PBEsol ΔSCF on r²SCAN+rVV10 geometries gives a surface Pt atom (bonded to 9 Pt, and to Si of the adsorbate; 0.1 Å above the adsorbate-free surface's top heavy atom) beside the adsorbed product of the step SiH4 → SiH3* + H* on clean Pt(111) (adsorbate coverage of 0.94 per nm²) (remark: its lab check passed, but had no case like this; the program warned about the relaxation's electronic state; the product may have lower forms) a Pt 4f7/2 binding energy (referenced to the Fermi level, calibrated to one measured line) of 71.37 eV and a ΔE_B(Pt 4f7/2) relative to the substrate line of 0.30 eV.